First-principles data

Calculations on WRb<sub>2</sub>Se<sub>4</sub> [Pnma] (compare: mixture) with RPBE against the same mixture yield a RPBE reaction energy for formation from the competing phases of -119 meV per atom.

Calculations on MoNBr<sub>2</sub> [Ama2] with r2SCAN+rVV10 yield a transport spin polarization for the optimal current direction of 0.0 %, a largest altermagnetic band splitting of 0.00 eV, an average AM spin splitting of 0.000 eV and an energy by which the lowest altermagnetic ordering is favored over its best non-AM competitor of -0.2 meV per magnetic atom.

Calculations on Ag2VO2(PO4) [C2/m] with r²SCAN yield a magnetic moment of 0.00 μB per atom.

Calculations on BeB<sub>2</sub>S<sub>4</sub> [I-4] (start: r²SCAN) with G0W0@r2SCAN yield a smallest vertical quasi-particle gap at the G₀W₀ level with an r²SCAN reference of 3.80 eV and an offset of the smallest direct gap above the band gap in G0W0 starting from r2SCAN of 0.00 eV.

Calculations on Na2ZnO2 [Pbcn] with r²SCAN yield a formation energy from the elements of -1.54 eV atom⁻¹. Experiment gives Na2ZnO2 (phase not stated) a formation enthalpy of -188 kcal/mol (298 K).

Calculations on BeBCN<sub>3</sub> [P1] with r²SCAN yield a formation energy from the elements of -0.87 eV atom⁻¹.

With r²SCAN, we obtain for La2SiB7 [Pmc21] a crystallographic density D<sub>x</sub> of 5.19 g/cm^3, an energy above the convex hull of competing phases of 26 meV per atom, a cohesive energy of 6.22 eV atom⁻¹ and a Fermi-level density of states of 0.14 per eV per atom.

Calculations on Ru<sub>6</sub>ScGdC<sub>2</sub> [Fm-3m] with r²SCAN yield a bulk elastic modulus of 240 GPa.

With GW (G0W0@HSE06), we obtain for rock-salt BaTe [Fm-3m] (start: HSE06) a calculated band gap of 3.16 eV.

With r2SCAN+U, we obtain for MnNiZnF<sub>6</sub> [P4<sub>2</sub>nm] a highest magnetic moment on any atom of 4.25 μB, a saturation magnetization of 0.33 T and a lowest energy among non-FM spin configurations, referenced to FM of -13 meV per magnetic atom.

Calculations on BaCu6S4 [I4/mmm] with r²SCAN yield a crystallographic density D<sub>x</sub> of 5.96 g/cm^3 and a cohesive energy of 3.96 eV atom⁻¹.

With HSE, we obtain for CdCaF<sub>4</sub> [P4/mmm] a calculated band gap of 6.38 eV.